Calculations on a free-standing brookite TiO2(010) slab with 3 cation layers (orientation given in the axes of a 9.2 × 5.4 × 5.1 Å cell, both faces clean) with HSE06 on r²SCAN+rVV10 geometries (remark: not checked against measurements; the k-mesh can miss a band edge) yield an electron affinity from the bulk CBM, averaged over both surfaces of 4.17 eV.
With r²SCAN+rVV10, we obtain for a freestanding (101)-oriented Hf0.5Zr0.5O2 thin film 8 cation layers thick, cut from the ferroelectric orthorhombic Pca2_1 phase (c-axis polarization, alternating hafnium and zirconium planes, uptake of 1 NH2⁻ per 37 Å² on the positive face and as many H⁺ on the negative face) (remark: not checked against measurements; sensitive to the arrangement of H; the k-mesh can miss a band edge) an E_vac − E_CBM(bulk) at the positive polar face of 2.02 eV and a χ (bulk CBM, P⁻ surface) of 1.60 eV.
Calculations on a substrate-free ZrO2 film 6 cation layers thick, cut parallel to the (100) plane of the antipolar Pbca crystal (orientation referred to a 10.1 Å × 5.3 Å × 5.1 Å cell, in-plane strain ε_xx = ε_yy = -3%, uncovered faces) with r²SCAN+rVV10 (remark: not checked against measurements; the k-mesh can miss a band edge) yield an electron affinity from the bulk CBM, averaged over both surfaces of 3.58 eV.
With r²SCAN+rVV10, we obtain for a vacuum-separated HfO2 (110) slab containing 4 cation planes and constructed from the nonpolar orthorhombic structure (space group Pbcn) (top and bottom surfaces each with 3 H2O added per 39 Å², Miller indices of the 4.9 × 5.7 × 5.2 Å cell) (remark: not checked against measurements; some molecules are loosely bound and turn easily; sensitive to the arrangement of H; the k-mesh can miss a band edge) an electron affinity from the bulk CBM, averaged over both surfaces of 2.06 eV.